Calculations on Nb4CN3 [P2/m] with DFT-HSE06 yield a density of states within about 0.2 eV of the Fermi energy of 0.271 states/eV per atom.
Calculations on AuLiH₂ [R3̄m] with optB88-vdW yield a Debye characteristic temperature from elastic data of 255.3 K.
Calculations on Ir₂Zr₂La [I4/mmm] with optB88-vdW yield a density of states within about 0.2 eV of the Fermi energy of 0.766 states/eV per atom.
Calculations on VRbTe₃ [C222₁] with DFT-r2SCAN yield a volume per atom of 33.1 Å^3/atom.
With DFT-PBEsol, we obtain for AlBa₂Si₃ [Imm2] a bulk modulus B of 50 GPa.
Calculations on rhombohedral GaLaO₃ (uniaxial [0001] strain of -1%) with LMBJ yield a computed bandgap of 4.51 eV. Measurements on unstrained GaLaO3 (orthorhombic perovskite, Pnma) find a band gap of 4.4 eV.
Calculations on ZnB₂GeO₆ [R3̄] with DFT-r2SCAN (remark: doubtful) yield a mh* (harmonic average over directions) of 1.936 m0.
With DFT-PBEsol, we obtain for ScSbCr₂O₆ [R3] (remark: not the ground state) a formation energy per atom of -2.12 eV atom⁻¹.
Calculations on Zn₂AgLa [F4̄3m] with DFT-PBEsol (remark: without LO-TO splitting) yield a highest phonon wavenumber at q = 0 (without LO–TO splitting) of 158 1/cm.
With rVV10, we obtain for WTaSe₃Te [P3m1] ([0001]–[11̄00] shear strain: +4.5%) a computed bandgap of 0.00 eV.
With DFT-PBEsol, we obtain for GaAl2BAs4 [R3m] (remark: doubtful: the gap is so narrow that the bands may be inverted) a mh* (harmonic average over directions) of 0.144 m0.
Calculations on PtBaSe₆ [P1̄] with MS2 yield a mh* (harmonic average over directions) of 0.923 m0.
With rev-vdW-DF2, we obtain for HgCdSTe [R3m] ((101̄0)-plane biaxial strain: -1.2%) an elastic strain energy of 1.315 meV atom⁻¹ and an average in-plane stress (σxx + σyy)/2 (tensile > 0) of -0.619 GPa.
Calculations on Ni2CuAl [I4/mmm] (-1% biaxial strain in the (001) plane) with DFT-HSE06 yield a lowest Γ-point phonon frequency excluding acoustic modes (imaginary reported as negative) of 197.5 1/cm.
With rigid-ion Morse (force field), we obtain for ZrCa₂O₄ [Pbam] a volume per atom of 13.5 Å^3/atom.
Calculations on Cd₂Cu₂KCsS₄ [Cmm2] with PET-OMAD-S (machine-learned potential) yield a maximum zone-centre vibrational frequency of the computational cell of 399.7 1/cm.
With DD-r2SCANH+SOC, we obtain for GaCaH₅ [P2₁] ((001)-plane biaxial strain: +2%) a computed lowest direct band-gap energy E_dir of 5.000 eV.
Calculations on AlCuTe₂ [R3m] (uniaxial [11̄00] strain of +4.5%) with PET-OMAD-S (machine-learned potential) yield a volume per atom of 27.5 Å^3/atom.
With r2SCAN+D3(BJ)-ATM, we obtain for NaBC [P6₃/mmc] ((0001)-plane biaxial strain: -1.5%) a lowest Γ-point phonon frequency excluding acoustic modes (imaginary reported as negative) of 166.4 1/cm.
Calculations on Ba2MgS2Br2 [I4/mmm] (+2% biaxial strain in the (100) plane, other dimensions held) with DFT-r2SCAN yield an elastic strain energy of 6.249 meV atom⁻¹ and an average in-plane stress (σxx + σyy)/2 (tensile > 0) of 1.608 GPa.
With DFT-PBEsol, we obtain for TiZr3Ga2 [Fmm2] a bulk modulus B of 117 GPa.
Calculations on SnCu₂Au₂Sb [I4mm] with DFT-HSE06 yield a lowest Γ-point phonon frequency excluding acoustic modes (imaginary reported as negative) of 35.40 1/cm.
Calculations on Cd2SnGeBr8 [P-1] with r2SCAN+rVV10 yield a conduction-band effective mass of 0.51 m0.
With DFT-HSE06, we obtain for InLa₂Ge [P4/mmm] a density of states within about 0.2 eV of the Fermi energy of 0.499 states/eV per atom, an isotropic shear modulus μ (Hill approximation) of 26.59 GPa, a Young's modulus E in the Hill approximation of 69.07 GPa, a single-crystal elastic constant C11 of 100.5 GPa, a single-crystal elastic constant C12 of 40.19 GPa and a single-crystal elastic constant C13 of 41.07 GPa.